First-principles data

We ran r2SCAN on intermetallic Nb3WMo in #12 and found that its volume is 17 A^3/atom.